Simulation summary

Within r2SCAN+D3(BJ), MgRuIn (Amm2) ((001)-plane biaxial strain: -3.6%, cell clamped out of plane) is found to have a N(E) within ~0.2 eV of E$_{F}$ of 0.338 states/eV per atom, a strain energy per atom of 44.58 meV atom⁻¹ and an average in-plane normal stress (+ tensile, − compressive) of -13.04 GPa.
Pt2Pd3Cu (P4/mmm) was studied in HSE, where its N(E) within ~0.2 eV of E$_{F}$ equals 0.913 states/eV per atom.
Within HSE03, WPd$_{3}$Cu$_{2}$ (P4/mmm) (+1% isotropic strain within the (001) plane) is found to have a N(E) within ~0.2 eV of E$_{F}$ of 0.427 states/eV per atom.
Within GGA-PBEsol, Cu$_{7}$Cd (Fm-3m) is found to have a N(E) within ~0.2 eV of E$_{F}$ of 0.312 states/eV per atom, a Voigt–Reuss–Hill shear modulus of 40.05 GPa, a polycrystalline Young's modulus (Hill) of 110.1 GPa, a C$_{11}$ of 171.3 GPa, a C$_{12}$ of 134.9 GPa and a C$_{44}$ of 67.34 GPa.
Within r²SCAN, LaCe5IrSe2 (Amm2) is found to have a N(E) within ~0.2 eV of E$_{F}$ of 2.297 states/eV per atom.
Zr$_{2}$GeBiTe$_{2}$ (P-4m2) was studied in rev-vdW-DF2, where its N(E) within ~0.2 eV of E$_{F}$ equals 0.384 states/eV per atom.
Ce$_{3}$Ni$_{2}$B$_{2}$N$_{3}$ (I4/mmm) (+1% isotropic strain within the (001) plane) was studied in SOGGA11, where its N(E) within ~0.2 eV of E$_{F}$ equals 1.145 states/eV per atom.
Within GGA-PBEsol, Nb$_{2}$TaMo (Fm-3m) is found to have a N(E) within ~0.2 eV of E$_{F}$ of 1.053 states/eV per atom and an average Fermi velocity of 6.080 10⁵ m/s.
Sr$_{2}$Au$_{6}$Ge (Fm-3m) was studied in TPSS, where its N(E) within ~0.2 eV of E$_{F}$ equals 0.325 states/eV per atom.
Within DFT-LDA, TiPtGa (P6$_{3}$/mmc) is found to have a N(E) within ~0.2 eV of E$_{F}$ of 0.618 states/eV per atom.
Within r²SCAN, Ca$_{4}$Ag$_{3}$Ge (R-3m) (-0.8% uniaxial strain parallel to [11-20]) is found to have a N(E) within ~0.2 eV of E$_{F}$ of 0.416 states/eV per atom, a strain energy per atom of 0.343 meV atom⁻¹ and a σ (uniaxial, tension positive) of -0.526 GPa.
Cu2GeTe3 (Imm2) (at 2 GPa) was studied in GGA-PBEsol, where its N(E) within ~0.2 eV of E$_{F}$ equals 0.165 states/eV per atom, its Voigt–Reuss–Hill shear modulus equals 23.63 GPa, its polycrystalline Young's modulus (Hill) equals 63.53 GPa, its isotropic Poisson ratio (VRH) equals 0.344, its polycrystalline longitudinal sound velocity equals 3.953 km s⁻¹ and its shear sound speed (polycrystalline) equals 1.928 km s⁻¹.
CaPd2Sn2 (I4/mmm) was studied in DFT-LDA, where its N(E) within ~0.2 eV of E$_{F}$ equals 0.508 states/eV per atom.
Within DFT-LDA, TcF$_{6}$ (P-31m) is found to have a N(E) within ~0.2 eV of E$_{F}$ of 1.378 states/eV per atom.
Within optB88-vdW+U+SOC, BaCu$_{2}$Al (R-3m) is found to have a N(E) within ~0.2 eV of E$_{F}$ of 0.556 states/eV per atom.
NiGe (C2/m) (+1.5% isotropic strain within the (001) plane) was studied in AM05, where its N(E) within ~0.2 eV of E$_{F}$ equals 0.407 states/eV per atom.